DFT results

DFT-r2SCAN run on MoNa3F6 (P2_1/c) (remark: the magnetic order is undecided) finished: maximum on-site magnetic moment = 1.70 Bohr magnetons, μ_0M_s = 0.27 T, magnetic energy difference ΔE = E_other − EFM (lowest-energy other order) = 0.0 meV per magnetic atom